optB88-vdW on rev-vdW-DF2 geometries predicts that an ordered monolayer of the carboxylic acid C5H10O2 (R-COOH → RCOO* + ½ H2, R = butyl) on bare Ni(111) surface (coverage 4.81 molecules nm⁻², 1 per surface cell) (remark: not checked against measurements; uncertain by about 0.2 μB) has a spin moment of the ferromagnetic slab after coating minus that before of 0.2 μB per molecule. r²SCAN+rVV10 on rev-vdW-DF2 geometries predicts that an ordered monolayer of the phosphonic acid C10H6F17O3P (R-PO(OH)2 → RPO3* + H2, R = 1H,1H,2H,2H-perfluorodecyl) on bare Co(0001) surface (coverage 3.17 molecules nm⁻², 1 per surface cell) (remark: not checked against measurements; uncertain by about 0.2 μB) has a spin moment of the ferromagnetic slab after coating minus that before of 0.9 μB per molecule.